[r2SCAN+D3(BJ)] Al3Ga5Te3Se5 (No. 156), at 1 GPa: electron band mass = 0.47 m_0
[PBEsol+DMFT] CuMnSc2Si4 (No. 38): highest long-lived on-site d-electron moment in the paramagnetic (PM) phase = 1.350 Bohr magnetons, instantaneous d-shell moment (maximum over sites) = 2.199 Bohr magnetons
[WC] NbBiCa2O6 (No. 12) (remark: doubtful: it includes the strain energy of another functional's geometry): formation energy per atom = -2.53 eV atom⁻¹
[rVV10] carbon diselenide (No. 136), at 1.5 GPa: lowest zone-center optical phonon frequency (negative if imaginary) = 46.33 1/cm
[DFT (LDA)] Sc3Rh2Pt (P4/mmm) (remark: doubtful: the k-mesh, or the interpolation on it, may be too coarse): atomic volume = 16.2 Å³ per atom
[MACE-MPA-0 (machine-learned potential)] CuLaPO (No. 166): formation energy per atom = -1.83 eV atom⁻¹
[DFT-PBEsol] NiCo3Ir (No. 44): maximum distance from Ni to its first-shell neighbors = 2.553 Å
[DFT-PBEsol] ThCr2Si2-type Pd2BaAs2 (No. 139), at 3 GPa: lowest zone-center optical phonon frequency (negative if imaginary) = 30.47 1/cm
[DFT-PBEsol] InZr6Hf (No. 65), Cmmm order (remark: doubtful: it relaxed to a cell whose proportions differ from the given one's by over 8%): N(E) within ~0.4 eV of EF = 1.222 states/eV per atom, energy difference ΔE with respect to the P4/mmm ordered configuration = 10.64 meV/atom
[vdW-DF-cx] Y2Sc2BiS3 (Cmmm): formation energy per atom = -1.89 eV atom⁻¹
[DFT (LDA)] Al5Ti4Cu (No. 123), +1.5% shear strain between [001] and [110]: N(E) within ~0.2 eV of EF = 0.730 states/eV per atom, strain energy per atom = 1.275 meV/atom, stress in shear = 1.852 GPa
[DFT-r2SCAN] Ga2ZnMgBa (No. 119): atomic volume = 23.7 Å³ per atom
[rev-vdW-DF2] Al4S3Se2Te (No. 8): N(E) within ~0.2 eV of EF = 0.121 states/eV per atom
[DFT-HSE06] 2H-silicon carbide (No. 186), started as wurtzite (remark: doubtful: it includes the strain energy of another functional's geometry): formation energy per atom = -0.31 eV atom⁻¹ [measured: SiC (β, F-43m): formation enthalpy = -65 kJ/mol (298.15 K)]
[MS0] Au4CoRu4 (No. 139): magnetic moment = 0.48 Bohr magnetons per atom
[DFT-r2SCAN] Sn2Cu2Ca (No. 63): N(E) within ~0.2 eV of EF = 0.325 states/eV per atom, ΔE (vs. C2/m phase) = 38.50 meV/atom
[PET-OMat-S (machine-learned potential)] Ta2VN3 (P-6): formation energy per atom = -1.07 eV atom⁻¹
[LAK] BiIn2Ca (No. 123): atomic volume = 30.2 Å³ per atom
[DFT-r2SCAN] W7Nb (No. 123), +1.2% uniaxial strain along [110]: N(E) within ~0.2 eV of EF = 0.338 states/eV per atom, strain energy per atom = 3.055 meV/atom, uniaxial stress (+ tensile, − compressive) = 5.066 GPa
[vdW-DF-cx] Tl2BaO4 (No. 63), +1.5% uniaxial strain along [001]: N(E) within ~0.4 eV of EF = 0.334 states/eV per atom
[DFT-r2SCAN] CuYS2 (No. 166): directionally averaged hole effective mass (harmonic mean) = 0.629 m_0
[DFT-HSE06] Hg2SiTe4 (No. 121): density ρ = 6.432 g cm⁻³, mean NN distance = 2.611 Å, lattice parameter a = 6.515 Å, c = 11.43 Å, first-shell ⟨d⟩ at the Te site = 2.517 Å
[PBEsol+U] RuNiLaGe2 (No. 119): atomic volume = 17.7 Å³ per atom
[DFT-HSE06] MnTe (P63/mmc), -2% biaxial strain in the (0001) plane: highest spin magnetic moment among all atomic sites = 4.291 Bohr magnetons [measured: unstrained MnTe (NiAs type, P63/mmc): ordered moment = 5 μB (for Mn)]